Within DFT-PBE, TlGaPAs (space group R3m) (remark: without LO-TO splitting) is found to have a highest zone-center phonon of 320 cm⁻¹.